{"formula": "gas-phase dissociative electron attachment e⁻ + SiMeI → SiMe + I⁻", "xc": "CCSD(T)//ωB97X-D3(BJ)", "remark": "not checked against measurements", "thermochemical threshold at 0 K [eV]": 0.07}
{"formula": "rhombohedral Sb2Te3", "sg": "R-3m", "case": "Sb-site vanadium", "xc": "DFT-HSE06", "remark": "a further charge may be stable; this method missed its lab check", "highest stable defect charge state [e]": 0.00, "lowest stable charge state [e]": -1}
{"formula": "the gas-phase reaction Ti(CH3)2Cp2 → TiCp2 + C2H6", "xc": "ωB97M-V//PBE0-D3(BJ)", "remark": "not checked against measurements; unsure, as CCSD(T) disagrees", "enthalpy change for the reaction at 298 K [kJ/mol]": -6.3}
{"formula": "pair of neutral Ga and Pb atoms in vacuum", "case": "lowest state found, positive when the dipole vector (− to +) points toward Pb", "xc": "scalar-relativistic r²SCAN", "dipole moment with the atoms 1.4 Å apart [D]": 0.26, "dipole moment with the atoms 1.5 Å apart [D]": 0.20, "dipole moment with the atoms 1.6 Å apart [D]": 0.12, "dipole moment with the atoms 1.8 Å apart [D]": -0.04, "dipole moment with the atoms 2 Å apart [D]": -0.17, "dipole moment with the atoms 2.2 Å apart [D]": 0.28}
{"formula": "a-In–Ga–Zn–O with cation ratio In:Ga:Zn = 1:1:4", "case": "Zn atom (bonded to 4 O; 3.98 Å from the defect) at interstitial H (charge -1; as H on metal; nearest metals Zn at 1.7 Å, Zn at 1.8 Å, Zn at 2.4 Å, Zn at 2.6 Å and Zn at 2.6 Å)", "xc": "DFT-r2SCAN", "remark": "not checked against measurements; a learned potential made the glass; usually not the lowest form at this charge; without the cell's charged background, about 0.2 eV higher per unit of positive charge; with the core hole its sign may differ", "Zn 1s binding energy shift in the initial-state approximation, relative to the Zn mean in the pristine film [eV]": 0.12, "initial-state contribution to the Zn 1s binding energy shift, referenced to the same atom with no defect present [eV]": -0.19}
{"formula": "the (10-17)[1-210] symmetric tilt grain boundary in hcp Ru", "xc": "DFT-r2SCAN", "r_max of interstitial sites (site centre to nearest nucleus) [angstrom]": 2.12}
{"formula": "gas-phase dissociation ZrCl(OMe)3 → ZrCl(OMe)2 + OCH3", "xc": "r²SCAN-D4//ωB97X-D3(BJ)", "remark": "not checked against measurements", "BDE(0 K) [eV]": 4.67}
{"formula": "fluorinated β-Ga2O3(010) with 11.6 F/nm²", "case": "reaction Ga* + CO(g) → Ga(CO)* at a top Ga atom (originally bonded to 3 F and 2 O), 1.37 nm² supercell", "xc": "rev-vdW-DF2//r²SCAN+rVV10", "remark": "not checked against measurements; the surface is metastable, as it has a lower form", "ΔE of ligand uptake [eV]": -0.69}